When 4H-ZnS [P63mc] (started as P63mc (form 2)) is calculated with rev-vdW-DF2 (remark: doubtful: it includes the strain energy of another functional's geometry), the total energy with respect to the P63mc structure (form 1) is 1.25 meV/atom.